1. CoRu (Pmma): DFT (r2SCAN) (remark: metallic, and in good metals electrons carry most of the heat) B/G ratio 1.90, longitudinal wave velocity 6.22 km s⁻¹, shear sound velocity 3.46 km s⁻¹, average speed of sound 3.85 km s⁻¹, ΘD 499 K, minimum lattice thermal conductivity κ_min 1.4 W/(m·K)
2. La₃Au₂Ga₄ (C2/m): DFT (r2SCAN) (remark: metallic, and in good metals electrons carry most of the heat) B/G ratio 1.81, longitudinal wave velocity 3.88 km s⁻¹, shear sound velocity 2.19 km s⁻¹, average speed of sound 2.44 km s⁻¹, ΘD 253 K, minimum lattice thermal conductivity κ_min 0.56 W/(m·K)
3. Nb₄CTe₅ (C2/m): DFT (r2SCAN) (remark: metallic, and in good metals electrons carry most of the heat) B/G ratio 1.32, longitudinal wave velocity 3.58 km s⁻¹, shear sound velocity 2.20 km s⁻¹, average speed of sound 2.43 km s⁻¹, ΘD 254 K, minimum lattice thermal conductivity κ_min 0.55 W/(m·K)
4. Sr2AuGa (Amm2): DFT (r2SCAN) (remark: metallic, and in good metals electrons carry most of the heat) B/G ratio 2.86, longitudinal wave velocity 2.93 km s⁻¹, shear sound velocity 1.43 km s⁻¹, average speed of sound 1.61 km s⁻¹, ΘD 153 K, minimum lattice thermal conductivity κ_min 0.33 W/(m·K)
5. FeGe2 (C2/m): DFT (r2SCAN) (remark: metallic, and in good metals electrons carry most of the heat) B/G ratio 1.43, longitudinal wave velocity 5.17 km s⁻¹, shear sound velocity 3.11 km s⁻¹, average speed of sound 3.44 km s⁻¹, ΘD 418 K, minimum lattice thermal conductivity κ_min 1.1 W/(m·K)
6. LaMg4Zn2 (Cmmm): DFT (r2SCAN) (remark: metallic, and in good metals electrons carry most of the heat) B/G ratio 2.67, longitudinal wave velocity 4.35 km s⁻¹, shear sound velocity 2.18 km s⁻¹, average speed of sound 2.44 km s⁻¹, ΘD 257 K, minimum lattice thermal conductivity κ_min 0.60 W/(m·K)
7. Sc₃NiSi₃ (C2/m): DFT (r2SCAN) (remark: metallic, and in good metals electrons carry most of the heat) B/G ratio 1.53, longitudinal wave velocity 7.49 km s⁻¹, shear sound velocity 4.42 km s⁻¹, average speed of sound 4.90 km s⁻¹, ΘD 571 K, minimum lattice thermal conductivity κ_min 1.4 W/(m·K)
8. MgMnIn4Se8 (R3m): r²SCAN+rVV10 B/G ratio 3.04, longitudinal wave velocity 4.05 km s⁻¹, shear sound velocity 1.94 km s⁻¹, average speed of sound 2.18 km s⁻¹, ΘD 220 K, minimum lattice thermal conductivity κ_min 0.51 W/(m·K)
9. Ba₂Ag₂Zn₁₅ (R3̄m): DFT (r2SCAN) (remark: metallic, and in good metals electrons carry most of the heat) B/G ratio 2.13, longitudinal wave velocity 3.79 km s⁻¹, shear sound velocity 2.03 km s⁻¹, average speed of sound 2.27 km s⁻¹, ΘD 259 K, minimum lattice thermal conductivity κ_min 0.64 W/(m·K)
10. Ca₂HfSe₄ (Pbam): r²SCAN+rVV10 B/G ratio 1.97, longitudinal wave velocity 4.17 km s⁻¹, shear sound velocity 2.30 km s⁻¹, average speed of sound 2.56 km s⁻¹, ΘD 259 K, minimum lattice thermal conductivity κ_min 0.56 W/(m·K)
11. C₃H₄LiN₇O (P1̄): r²SCAN+rVV10 B/G ratio 3.03, longitudinal wave velocity 5.22 km s⁻¹, shear sound velocity 2.50 km s⁻¹, average speed of sound 2.81 km s⁻¹, ΘD 393 K, minimum lattice thermal conductivity κ_min 1.3 W/(m·K)
12. orthorhombic Ag₂SO₄: DFT (r2SCAN) B/G ratio 6.32, longitudinal wave velocity 3.92 km s⁻¹, shear sound velocity 1.42 km s⁻¹, average speed of sound 1.61 km s⁻¹, ΘD 201 K, minimum lattice thermal conductivity κ_min 0.66 W/(m·K)